First-principles data

A (001) thin film of Hf2Au (ca. 12 Å thick, outermost hafnium exchanged for manganese) was studied in r2SCAN, where its DOS within ~0.2 eV of EF equals 0.502 states/eV per atom, its near-EF spin polarization equals -6.87 % and its largest atomic spin magnetic moment equals 4.346 μB.
The (110) surface of Fe4Ni (I4/m) (9.0 Å film) was studied in PBE, where its DOS within ~0.2 eV of EF equals 1.131 states/eV per atom, its near-EF spin polarization equals -66.93 % and its largest atomic spin magnetic moment equals 2.926 μB.
Within PBE, the (0001) face of Cu3Sn (P63/mmc) (4.3-Å-thick slab) is found to have a DOS within ~0.2 eV of EF of 0.499 states/eV per atom.
TaMoSe4 (Cm) was studied in LDA (VWN), where its DOS within ~0.2 eV of EF equals 0.537 states/eV per atom.
HfSeTe (P3m1) was studied in LDA, where its DOS within ~0.2 eV of EF equals 0.239 states/eV per atom and its Fermi velocity averaged over the Fermi surface equals 4.340 10⁵ m/s.
Within PBEsol, the (100) face of Sr2Pt2Cd (Immm) (6.8-Å-thick slab) (remark: doubtful) is found to have a DOS within ~0.2 eV of EF of 0.346 states/eV per atom.
Within PBEsol, the (100) face of Mn2Sb (P4/nmm) (7.7-Å-thick slab) (remark: not the ground state; doubtful) is found to have a DOS within ~0.2 eV of EF of 0.846 states/eV per atom.
The (010) face of BaSrCuO3 (Imm2) (6.0-Å-thick slab) was studied in PBEsol, where its DOS within ~0.2 eV of EF equals 0.360 states/eV per atom.
A two-dimensional structure of TiSn2SSe5 (Cm) (1L) was studied in PBE+D3(BJ), where its DOS within ~0.2 eV of EF equals 0.232 states/eV per atom.
Within PBEsol, LaFe2P2 (I4/mmm) is found to have a DOS within ~0.2 eV of EF of 0.695 states/eV per atom.
L12 AuCu3 (Pm-3m) was studied in PBEsol+D3, where its DOS within ~0.2 eV of EF equals 0.291 states/eV per atom and its Fermi velocity averaged over the Fermi surface equals 8.527 10⁵ m/s.
Within PBE, the (010) face of BaLaBi (Imm2) (10.4-Å-thick slab) is found to have a DOS within ~0.2 eV of EF of 1.209 states/eV per atom.
Within PW91, a (100) thin film of TiSi (~10 Å thick) is found to have a DOS within ~0.2 eV of EF of 0.564 states/eV per atom.
A (10-10) thin film of NiTe (ca. 14 Å thick, outermost tellurium exchanged for selenium) was studied in LDA, where its DOS within ~0.2 eV of EF equals 0.648 states/eV per atom.
A (110) film of Co (about 9 Å thick) was studied in LDA, where its DOS within ~0.2 eV of EF equals 1.181 states/eV per atom, its near-EF spin polarization equals -67.56 % and its largest atomic spin magnetic moment equals 1.801 μB.
Within r2SCAN+SOC, VW2N3 (Amm2) is found to have a DOS within ~0.2 eV of EF of 0.499 states/eV per atom.
The (010) face of CuSc (Cmcm) (4.9-Å-thick slab) was studied in PBEsol, where its DOS within ~0.2 eV of EF equals 1.141 states/eV per atom.
Within r2SCAN, the (101) face of IrCoSi4 (P4/mmm) (9.6-Å-thick slab) (remark: doubtful: the cell's symmetry or starting geometry may have kept it from a lower structure) is found to have a DOS within ~0.2 eV of EF of 0.429 states/eV per atom.
The (10-10) face of Hf2CN (P-3m1) (8.2-Å-thick slab) was studied in PBE, where its DOS within ~0.2 eV of EF equals 0.580 states/eV per atom.
Within r2SCAN+rVV10, the (001) surface of Fe (Fm-3m) (13.6 Å film) (remark: doubtful) is found to have a DOS within ~0.2 eV of EF of 1.868 states/eV per atom.
A two-dimensional structure of TiSSe (P63mc) (number of layers: 3) was studied in LDA (remark: doubtful: the k-mesh, or the interpolation on it, may be too coarse), where its DOS within ~0.2 eV of EF equals 0.276 states/eV per atom.
Within PBE, the (100) face of Mn2SiGe (P21) (13.7-Å-thick slab) is found to have a DOS within ~0.2 eV of EF of 0.615 states/eV per atom, a near-EF spin polarization of -31.70 % and a largest atomic spin magnetic moment of 2.803 μB.
The (100) face of TaVN (P4/nmm) (6.1-Å-thick slab) was studied in r2SCAN, where its DOS within ~0.2 eV of EF equals 0.475 states/eV per atom, its near-EF spin polarization equals 34.60 % and its largest atomic spin magnetic moment equals 1.561 μB.
The (110) surface of TiMoN (I41md) (4.4 Å film) was studied in optB88-vdW, where its DOS within ~0.2 eV of EF equals 0.963 states/eV per atom.
The (010) surface of Fe3Ni2 (Fmmm) (7.6 Å film) was studied in PBE, where its DOS within ~0.2 eV of EF equals 1.014 states/eV per atom, its near-EF spin polarization equals -59.56 % and its largest atomic spin magnetic moment equals 2.852 μB.
A two-dimensional structure of β-H2CoO2 (1L) was studied in rev-vdW-DF2, where its DOS within ~0.2 eV of EF equals 0.857 states/eV per atom, its near-EF spin polarization equals -99.54 % and its largest atomic spin magnetic moment equals 2.606 μB.
A two-dimensional structure of Fe2AsI (P4mm) (number of layers: 4) was studied in PBE+D3(BJ), where its DOS within ~0.2 eV of EF equals 0.580 states/eV per atom, its near-EF spin polarization equals -1.30 % and its largest atomic spin magnetic moment equals 2.415 μB.
The (001) face of Ta2NbGe6 (C222) (20.4-Å-thick slab) was studied in PBEsol, where its DOS within ~0.2 eV of EF equals 0.574 states/eV per atom.
Within PBEsol, the (010) face of IrPd2 (Cmmm) (17.4-Å-thick slab) is found to have a DOS within ~0.2 eV of EF of 1.563 states/eV per atom.
Within LDA, the (111) face of YSn3 (Pm-3m) (8.0-Å-thick slab) (remark: doubtful) is found to have a DOS within ~0.2 eV of EF of 0.366 states/eV per atom.
The (0001) face of C40 TaGe2 (6.7-Å-thick slab) was studied in PBEsol, where its DOS within ~0.2 eV of EF equals 0.942 states/eV per atom.
Within optB86b-vdW, the (101) face of alpha-Pt2Si (9.9-Å-thick slab) is found to have a DOS within ~0.2 eV of EF of 0.301 states/eV per atom.